We ran r²SCAN on VCo2Ni [#123] and found that its plasma frequency is 3.85 eV, its v_F,rms is 4.08 ×10⁵ m/s, its ρλ is 15.1 ×10⁻¹⁶ Ω m², its minimum unscreened plasma frequency is 3.73 eV, its ħω_p (max) is 3.90 eV and its ρ_0λ along the best axis is 14.4 ×10⁻¹⁶ Ω m².
When La8Co2N [#12] is calculated with r²SCAN, the volume magnetization μ_0M is 0.039 T and the spin polarization at E_F is 9 %.
We ran r²SCAN on PaNp2S6 [Immm] and found that its D(E_F) is 0.47 per eV per atom.
We ran r2SCAN+rVV10 on C5H13N3O5 [#4] and found that its first-order pressure coefficient of the electronic gap is 68.9 meV/GPa, its computed V(dE_g/dV) is -1.41 eV, its computed rate of change of the minimum vertical gap with the natural logarithm of volume is -1.36 eV and its modulus of hydrostatic compression is 20.4 GPa.